3R-copper aluminum oxide, Fe dopant on a Cu site, 14.3% Fe substitution
functional: PBEsol+DMFT
largest lasting moment of a d shell in the paramagnet: 3.170 μB
largest instantaneous moment of a d shell: 3.268 μB

Cu3Sn (I4/mmm)
functional: PBEsol
formation energy: 0.02 eV per atom
observed: Cu3Sn (ε): formation enthalpy -31 kJ/mol (298 K)

BaIn2Te4 (P4/nbm), (100) slab, thickness t = 12.7 Å
functional: HSE12
ionization energy: 6.10 eV

La3Ir, (100) film, about 11 Å thick, with Y for the outermost La
functional: vdW-DF-C09
density of states within about 0.2 eV of the Fermi level: 1.228 states/eV per atom

VOF (P41212), neutral Li interstitial, 24-atom cell
functional: PBEsol+U
net spin moment of the cell: 17 μB
largest spin moment on one atom: 2.124 μB

MoS8SnW2 (P-6m2), Ta dopant on a Mo site, 1 of 4 replaced
functional: rVV10
density of states within about 0.4 eV of the Fermi level: 0.156 states/eV per atom

P2SeTeY4 (C2/m)
functional: PET-MAD-S 1.6 (machine-learned potential)
volume: 25.1 Å³ per atom

AlCo2W (P4/mmm)
functional: LDA
computed band gap: 0.00 eV